First-principles data

According to r2SCAN+D3(BJ), the ordered Mg₀.₇₅Zn₀.₂₅O(100) surface (space group Imm2, No. 44) (8.7 Å film) has a VBM depth below vacuum of 5.28 eV. According to HSE06 hybrid DFT, the (001) surface of NiGaO3 (space group R-3) (8.8 Å film) has a VBM depth below vacuum of 6.70 eV. At the HSE06+D3(BJ) level, a two-dimensional crystal of Zr₃VS₈ (zirconium vanadium sulfide) (space group R-3m, No. 166) (2 layers) shows a VBM depth below vacuum of 6.82 eV. At the DFT (PBEsol) level, the (100) surface of CaLa2ThN4 (space group I4/mmm) (10.2 Å film) shows a VBM depth below vacuum of 2.75 eV. According to HSE12s, the Al2 In2 N1 P3(11-20) surface (space group P3m1, No. 156) (7.7 Å film) has a VBM depth below vacuum of 5.87 eV. According to r2SCAN meta-GGA, a (110)-oriented surface of BaYAgSe₃ (barium yttrium silver selenide) (space group Cmcm, No. 63) (12.1 Å film) has a VBM depth below vacuum of 4.91 eV. According to MS-PBEl, the (100) surface of KP (space group P212121) (6.0 Å film) has a VBM depth below vacuum of 2.56 eV. According to PBEsol+D3(BJ), the (11-20) surface of MgHg3Te4 (space group R3m) (4.6 Å film) has a VBM depth below vacuum of 5.24 eV. At the DFT-LDA level, a sheet of Bi2SSeI2 (space group Pm) (2 layers) (remark: doubtful) shows a VBM depth below vacuum of 6.13 eV. At the r2SCAN+D3(BJ) level, a two-dimensional crystal of Cl6 Li2 Te1 (space group P-31m, No. 162) (1 layer) shows a VBM depth below vacuum of 7.59 eV. According to HSE06 hybrid DFT, the ordered HgSe₀.₂Te₀.₈(010) surface (space group Cm, No. 8) (4.6 Å film) has a VBM depth below vacuum of 5.50 eV. At the HSE06 hybrid DFT level, a two-dimensional crystal of Br4 Cd1 Ge1 (space group C2/m, No. 12) (2 layers) shows a VBM depth below vacuum of 7.00 eV. At the TASK level, a two-dimensional crystal of ordered ZrS₁.₇₅Se₀.₂₅ (space group Cm, No. 8) (1 layer) shows a VBM depth below vacuum of 6.76 eV. According to DFT (PBEsol), a (10-10)-oriented surface of CsCaI₃ (cesium calcium iodide) (space group R-3c, No. 167) (7.5 Å film) has a VBM depth below vacuum of 5.83 eV. At the HISS level, a two-dimensional crystal of As1 Ge1 Se1 shows a VBM depth below vacuum of 5.70 eV. According to DFT (PBEsol), a two-dimensional crystal of Sb2 Se3 has a VBM depth below vacuum of 4.97 eV. According to HSE06 hybrid DFT, the Al5 As1 P1 Sb3(11-20) surface (space group R3m, No. 160) (6.3 Å film) has a VBM depth below vacuum of 5.49 eV. At the r2SCAN meta-GGA level, the (001) surface of Rb2VSe5 (space group C2) (14.8 Å film) (remark: not the ground state) shows a VBM depth below vacuum of 4.27 eV. According to DFT (PBEsol), a (001)-oriented surface of NaCrF₆ (sodium chromium fluoride) (space group Fm-3m, No. 225) (4.1 Å film) has a VBM depth below vacuum of 7.09 eV. According to r2SCAN meta-GGA, the (001) surface of PtO2 (space group Pa-3) (7.4 Å film) has a VBM depth below vacuum of 6.67 eV. At the HSE06 hybrid DFT level, a two-dimensional crystal of ZrTe (zirconium telluride) (remark: doubtful) shows a VBM depth below vacuum of 3.87 eV. At the HISS level, the Ba3 F3 N1(010) surface (space group P2₁/m, No. 11) (4.0 Å film) shows a VBM depth below vacuum of 2.86 eV. At the r2SCAN+D3(BJ) level, a sheet of Mo5S3Se7 (space group Cm) (2 layers) (remark: doubtful) shows a VBM depth below vacuum of 5.46 eV. According to HISS, the (11-20) surface of Tl2CrF6 (space group P-3m1) (8.7 Å film) has a VBM depth below vacuum of 8.59 eV. At the HSEsol level, a neutral Se antisite on the S site (site 4 of 5) in a sheet of Ge1 S5 Se5 Sn4 (30-atom cell) (remark: doubtful) shows a VBM depth below vacuum of 6.82 eV. According to r2SCAN+D3(BJ), a two-dimensional crystal of ordered Hf₀.₄Zr₀.₆Se₂ (space group C2/m, No. 12) (2 layers) has a VBM depth below vacuum of 5.91 eV. According to r2SCAN meta-GGA, a (11-20)-oriented surface of Sc₆TaO₁₂ (scandium tantalum oxide) (space group R-3, No. 148) (9.2 Å film) has a VBM depth below vacuum of 5.51 eV. At the HSE06 hybrid DFT level, a (010)-oriented surface of CaAs₂ (calcium arsenide) (space group P2₁/m, No. 11) (5.7 Å film) shows a VBM depth below vacuum of 3.96 eV. According to HSE06 hybrid DFT, the F2 H3 K5(100) surface (space group C2/m, No. 12) (11.1 Å film) has a VBM depth below vacuum of 3.46 eV. According to r2SCAN meta-GGA, a slab cut parallel to the (110) plane of Mg₂Cr₂O₇ (magnesium chromium oxide) (about 15 Å thick (on the ordered crystal's own axes)) has a VBM depth below vacuum of 5.22 eV. According to r2SCAN meta-GGA, a sheet of TeSe2 has a VBM depth below vacuum of 5.77 eV. According to HSE06 hybrid DFT, the (11-20) surface of SrMg2As2 (space group P-3m1) (13.2 Å film) has a VBM depth below vacuum of 4.63 eV.